orthorhombic SrGe2F11 (space group Ima2, no. 46); DFT (r2SCAN); magnetic moment: 0.00 μ_B/atom
La6FeIn2 (space group I4/mmm); DFT (r2SCAN); wavelength of the reflectance dip: 400 nm; reflectance at the local minimum of the reflection spectrum: 49 %